Simulation summary

Compound  Space group  Method  Mean interband ε2 from 800 to 2500 nm
La3HfAs4  Cmmm  r2SCAN+rVV10  2.6